DFT results

With DFT (LDA), we obtain for AlNbO4 (P21212) an average volume per atom of 10.1 Å³ per atom.
Calculations on ordered Sn0.375Si0.125Ge0.5 (Cm) (+1.5% [001] uniaxial strain) with PET-OMat-S (machine-learned potential) yield an average volume per atom of 28.3 Å³ per atom.
With DFT (r2SCAN), we obtain for MgNiCuZn (F-43m) a lowest ω_opt(Γ) (< 0 if imaginary) of 139.2 1/cm.
Calculations on In3IrRhTi3 (P-6) with PET-MAD-S 1.6 (machine-learned potential) yield a C44 of 66.00 GPa, a Poisson's ratio (Hill) of 0.299, an isotropic aggregate VP of 4.788 km/s, a transverse sound velocity vt of the polycrystalline aggregate of 2.562 km/s and a Debye temperature from elastic wave velocities of 327.3 K.
With DFT (PBEsol), we obtain for Ga2AlBN4 (P-42m) an average volume per atom of 9.6 Å³ per atom.
With HSE12s+SOC, we obtain for Hf3Si2 (P4/mbm) (+1% (001) biaxial strain, out-of-plane dimension fixed) a calculated energy gap of 0.00 eV.
Calculations on NiPtRuSi3 (R3m) with r2SCAN+rVV10 yield an average volume per atom of 14.6 Å³ per atom.
Calculations on NbCu2 (I4/mmm) with PET-OMat-S (machine-learned potential) yield a lowest ω_opt(Γ) (< 0 if imaginary) of 146.6 1/cm.
With DFT (PBEsol), we obtain for ordered W0.75Mo0.25 (Cmmm) a λe-ph of 0.305 and an electronic mean free path at room temperature of 15.30 nm.
With hybrid DFT (HSE06), we obtain for Cl3FPRb (P1) a K0 of 5 GPa.
Calculations on Ga2Ni3Y (Cmmm) with DFT (LDA) yield an electronic DOS in a window of about ±0.2 eV centered on the Fermi energy of 0.765 states/eV per atom.
With PET-MAD-S 1.6 (machine-learned potential), we obtain for Ge3PtSr (I4mm) (+1.2% [001] uniaxial strain) an average volume per atom of 20.8 Å³ per atom.
With DFT (PBEsol), we obtain for Cu2GeMgSeTe3 (Cm) a VRH shear modulus G of 20.30 GPa, a Hill-averaged Young's modulus of 54.14 GPa, a Poisson's ratio (Hill) of 0.333, an isotropic aggregate VP of 3.877 km/s, a transverse sound velocity vt of the polycrystalline aggregate of 1.939 km/s and a Debye temperature from elastic wave velocities of 217.6 K.
With PET-MAD-S 1.6 (machine-learned potential), we obtain for AsBiY2 (P4/nmm) a lowest ω_opt(Γ) (< 0 if imaginary) of -30.24 1/cm.
With PET-OMat-S (machine-learned potential), we obtain for ordered ScMoSn0.75Ge0.25 (I4mm) a C11 of 182.5 GPa, a C12 of 14.06 GPa, a C13 of 86.38 GPa, a C33 of 183.2 GPa and a C44 of 37.71 GPa.
With hybrid DFT (HSE06), we obtain for ordered K0.5Na0.5AuS (Amm2) an electron band mass of 0.67 m₀.